DFT results

Al1 In1 P2 (space group No. 115), B-for-P substitution
functional: r2SCAN meta-GGA
Bader charge of the B atom (defect charge -1): -1.77 e
Bader charge of the B atom (defect charge -2): -1.89 e

fluorinated rutile SnO2(110), with 4.7 terminal F and 4.7 bridging F per nm², recoil ejection of F from the surface, kick along the outward normal to the F atom, which has 1 F-Sn bond to the surface and is outermost, 1.29 nm² cell at 0 K
functional: r2SCAN meta-GGA
length of its F-Sn bond to the surface (before the kick): 1.91 Å
Bader charge of the kicked F (before the kick): -0.69 e
mean Bader charge of the Sn bonded to it (before the kick): 2.60 e

reaction N2H4* → 2 NH2* on Ru(10-15) precovered with 1.2 chd per nm², 1.69 nm² cell, chd: 1,3-cyclohexadiene
functional: rev-vdW-DF2
remark: not checked against measurements
reaction energy (each species adsorbed separately): -2.50 eV

β-ZrF₄(100) slab, ligand transfer F* + SiCl3(CH3) → Cl* + SiFCl2(CH3), which hands Cl to a top Zr atom (originally bonded to 6 F), 1.54 nm² cell
functional: r2SCAN+rVV10
remark: not checked against measurements
adsorption energy before reaction (negative if bound): -0.71 eV
reaction energy (from the separated reactants to the separated products): -0.27 eV
reaction energy (from the separated reactants to the adsorbed products, before desorption): -0.80 eV
desorption energy of the gaseous product: 0.54 eV